r2SCAN+rVV10 run on α-GaGeTe(0001)/tetragonal MgF2(101) interface finished: work of separation per unit area = 0.221 J m⁻², shortest film–substrate distance = 3.14 Å, dipole potential step across the interface = -0.107 eV
r2SCAN+rVV10 run on tetragonal WB(001)/monoclinic TaAs2(20-1) interface finished: work of separation per unit area = 2.33 J m⁻², shortest film–substrate distance = 2.07 Å, work function difference (WB minus TaAs2) = -0.473 eV
r2SCAN+rVV10 run on tetragonal NbAs(101)/SiC(110) (F-43m) interface (remark: this method failed a lab check: work of separation) finished: work of separation per unit area = 2.67 J m⁻²
r2SCAN+rVV10 run on Pnma Ni2Ge(100) on P6/mmm VB2(10-11) finished: work of separation per unit area = 2.94 J m⁻², shortest film–substrate distance = 1.95 Å, work function difference (Ni2Ge minus VB2) = 0.00414 eV
r2SCAN+rVV10 run on I4/mcm CuAl2(110) on P42/nmc ZrO2(001) (remark: this method failed a lab check: work of separation) finished: work of separation per unit area = 1.44 J m⁻²
r2SCAN+rVV10 run on orthorhombic CaSnO3(001)/tetragonal AlInAs2(100) [zincblende (110)] interface finished: work of separation per unit area = 2.08 J m⁻², shortest film–substrate distance = 1.81 Å, dipole potential step across the interface = -1.30 eV
r2SCAN+rVV10 run on body-centered cubic Ta(110)/monoclinic SrGa4O7(110) interface, coincidence cell 2 (remark: this method failed a lab check: work of separation) finished: work of separation per unit area = 2.27 J m⁻²
r2SCAN+rVV10 run on face-centered cubic Rh(111)/MgCu2-type YPt2(111) interface finished: work of separation per unit area = 4.26 J m⁻², shortest film–substrate distance = 2.43 Å, work function difference (Rh minus YPt2) = 1.41 eV
r2SCAN+rVV10 run on L12 ThRh3(100)/fcc Cu(100) interface, coincidence cell 4 finished: work of separation per unit area = 3.76 J m⁻², shortest film–substrate distance = 2.47 Å, work function difference (ThRh3 minus Cu) = 0.347 eV
r2SCAN+rVV10 run on cubic LaP(100)/rock-salt NiO(100) interface finished: work of separation per unit area = 0.961 J m⁻², shortest film–substrate distance = 2.72 Å, dipole potential step across the interface = -0.148 eV
r2SCAN+rVV10 run on β-BeO2H2(011)/orthorhombic Ca2Ge(001) interface finished: work of separation per unit area = 0.757 J m⁻², shortest film–substrate distance = 2.06 Å, dipole potential step across the interface = -0.635 eV
r2SCAN+rVV10 run on tetragonal Sr3Ti2O7(001)/hexagonal MgTe(11-20) interface finished: work of separation per unit area = 0.661 J m⁻², shortest film–substrate distance = 1.99 Å, dipole potential step across the interface = -3.50 eV
r2SCAN+rVV10 run on rock-salt ThGe(100)/cubic V3Si(100) interface finished: work of separation per unit area = 2.74 J m⁻², shortest film–substrate distance = 2.52 Å, work function difference (ThGe minus V3Si) = -0.399 eV
r2SCAN+rVV10 run on bilayer PtI2 finished: separation energy per unit area = 0.365 J m⁻², tangential stiffness = 26.4 GPa/nm, spacing between the closest atomic planes of the two layers = 0.489 Å
r2SCAN+rVV10 run on P63/mmc Ti(10-10) on Pmn21 Cu2CdGeS4(010) (remark: this method failed a lab check: work of separation) finished: work of separation per unit area = 3.06 J m⁻²
r2SCAN+rVV10 run on cubic RbF(100)/rhombohedral NaHoS2(10-14) interface finished: work of separation per unit area = 0.729 J m⁻², shortest film–substrate distance = 2.24 Å, dipole potential step across the interface = -3.43 eV